Computed values

Crystal & Space group & Theory & Calculated energy gap [eV] \\
\hline
InAlTeO6 & P312 & HSE06 & 2.83 \\